formula & case & functional & remark & result \\
\hline
bare (111)-oriented iridium surface & C atom (in C2H6N; bonded to 3 H and N; one of 2 alike) of reacted ZrCp(NMe2)3 (split into C9H17N2Zr (on Ir) and C2H6N (on Ir)), at a coverage of 0.98/nm² & r2SCAN on r2SCAN+rVV10 geometries & other products may be lower & Bader effective charge of carbon in the ground state 0.39 e; Bader charge on C in the core-hole state, including the charge of the hole -0.75 e; screening electrons gained by the adsorbate with the core hole (Bader count, which overstates charge transfer) 0.67; max–min spread in initial-state C 1s chemical shifts among like atoms 0.16 eV \\
Mo(110), with half a layer of O in threefold hollows (2×1) & C atom (bonded to H, 2 C and Hf; one of 5 alike) of intact adsorbed HfCp(NMe2)3, coverage 0.89 per nm² & r2SCAN on r2SCAN+rVV10 geometries & at best metastable, as a reacted form is lower; the hole is probably overscreened in this small cell; a charge-transfer final state, so the main line may lie higher & Bader charge on C in the core-hole state, including the charge of the hole -1.31 e; screening electrons gained by the adsorbate with the core hole (Bader count, which overstates charge transfer) 0.59 \\
hydroxylated α-cristobalite SiO$_2$(101) (single silanols, 4.9 OH/nm²) & C atom (in C12H33N4Ti; bonded to 2 H, N and C; C-N 1.46 Å, C-C 1.53 Å; one of 3 alike) of reacted Ti(NEtMe)4 (turned into C12H33N4Ti (with H from the slab, on O)), at a coverage of 0.61/nm² & r2SCAN on r2SCAN+rVV10 geometries & other products may be lower & Bader effective charge of carbon in the ground state 0.40 e; Bader charge on C in the core-hole state, including the charge of the hole -0.71 e; screening electrons gained by the adsorbate with the core hole (Bader count, which overstates charge transfer) 0.10; max–min spread in initial-state C 1s chemical shifts among like atoms 0.09 eV \\
bare α-Al2O3(0001) & C atom (bonded to 3 H and C) of intact adsorbed acetic acid, coverage 0.73 per nm² & r2SCAN on r2SCAN+rVV10 geometries & at best metastable, as a reacted form is lower & Bader effective charge of carbon in the ground state 0.05 e; Bader charge on C in the core-hole state, including the charge of the hole -1.14 e; screening electrons gained by the adsorbate with the core hole (Bader count, which overstates charge transfer) 0.11 \\